cubic Mo (Im-3m), hafnium replacing molybdenum at the 71-degree mixed (1/2)⟨111⟩ dislocation, 1/2⟨111⟩(110) slip system, dislocation line along ⟨111⟩, one defect every 8.1 Å along the dislocation
functional: RPBE on PBEsol geometries
remark: the same calculation in r2SCAN missed its lab check in other metals
dislocation binding energy E$_{b}$ (E$_{b}$ > 0 means attraction): 0.63 eV

hexagonal SiC (P6$_{3}$mc), S substituting for C at the 30° C-core basal Shockley partial, 4H polytype, Burgers vector 1/3⟨1-100⟩, line along ⟨11-20⟩, glide plane (0001), core structure: glide set, with its core atoms paired along the line, one defect per 12.3 Å of line
functional: HSE06 on r²SCAN geometries
remark: the same calculation in r2SCAN missed its lab check in Si
defect–dislocation interaction energy at E$_{F}$ = E$_{g}$/2 above the VBM, attraction counted as positive, charge 0 at the core and +2 in bulk: 1.84 eV
binding energy to the dislocation in charge state +2 (positive = attractive): 0.70 eV
binding energy to the dislocation in charge state +1 (positive = attractive): 2.59 eV
binding energy to the dislocation in charge state 0 (positive = attractive): 4.08 eV

cubic Si (Fd-3m), Ge_Si at the 30° Shockley partial, Burgers vector 1/6⟨112⟩, line along ⟨110⟩, glide plane (111), core structure: glide set, with its core atoms paired along the line, one defect per 15.4 Å of line
functional: HSE06 on r²SCAN geometries
remark: the same calculation in r2SCAN missed its lab check
segregation energy to the dislocation with E$_{F}$ at VBM + 0.16 eV, sign chosen so that positive means attraction: 0.06 eV
segregation energy to the dislocation with E$_{F}$ at VBM + 1.11 eV, sign chosen so that positive means attraction: 0.06 eV

Cu (Fm-3m), Ta on Cu's site at the 1/2⟨110⟩ 60° dislocation, Burgers vector 1/2⟨110⟩, line along ⟨110⟩, glide plane (111), one defect per 7.6 Å of line
functional: RPBE on PBEsol geometries
remark: the same calculation in r2SCAN missed its lab check
dislocation binding energy E$_{b}$ (E$_{b}$ > 0 means attraction): 0.19 eV

cubic GaAs (F-43m), interstitial nickel at the 90° Shockley partial with an arsenic core, Burgers vector 1/6⟨112⟩, line along ⟨110⟩, glide plane (111), core structure: glide set, with the double-period reconstruction, one defect per 16.0 Å of line
functional: HSE06 on r²SCAN geometries
remark: the same calculation in r2SCAN missed its lab check in Si; includes the potential of a charged line, which depends on the cell
segregation energy to the dislocation with E$_{F}$ at VBM + 0.25 eV, sign chosen so that positive means attraction: 0.40 eV
segregation energy to the dislocation with E$_{F}$ at VBM + 1.11 eV, sign chosen so that positive means attraction: 1.91 eV

cubic W (Im-3m), substitutional Sc (W site) at the 1/2⟨111⟩ dislocation of screw character, slip vector 1/2⟨111⟩, line sense along ⟨111⟩, one defect per 8.2 Å of dislocation length
functional: RPBE on PBEsol geometries
remark: the same calculation in r2SCAN missed its lab check
dislocation binding energy E$_{b}$ (E$_{b}$ > 0 means attraction): 0.18 eV

cubic Ir (Fm-3m), Mg solute substituting for Ir at the edge dislocation with Burgers vector 1/2⟨110⟩, 1/2⟨110⟩(111) slip system, dislocation line along ⟨112⟩, one defect every 9.4 Å along the dislocation
functional: r²SCAN on PBEsol geometries
remark: this method missed its lab check in other metals
dislocation binding energy E$_{b}$ (E$_{b}$ > 0 means attraction): 0.81 eV

hexagonal GaN (P6$_{3}$mc), phosphorus on the nitrogen sublattice at a threading screw dislocation with b = [0001], Burgers vector b = [0001], ξ ∥ [0001], most stable core structure found, defect spacing of 10.4 Å along the dislocation line
functional: r2SCAN meta-GGA
remark: this method missed its lab check in Si; the core shifts or is rebuilt, so it depends on the defects' spacing
defect–dislocation interaction energy at E$_{F}$ = E$_{g}$/2 above the VBM, attraction counted as positive, charge +2 at the core and 0 in bulk: 3.20 eV
binding energy to the dislocation in charge state +1 (positive = attractive): 4.39 eV
binding energy to the dislocation in charge state 0 (positive = attractive): 3.11 eV

Ge (Fd-3m), Sn on Ge's site at the 90° Shockley partial, Burgers vector 1/6⟨112⟩, line along ⟨110⟩, glide plane (111), core structure: glide set, with the single-period reconstruction, one defect per 16.1 Å of line
functional: dielectric-dependent r²SCAN hybrid on r²SCAN geometries
remark: the same calculation in r2SCAN missed its lab check in Si; an electronic state is unsure
binding energy to the dislocation in charge state 0 (positive = attractive): 0.36 eV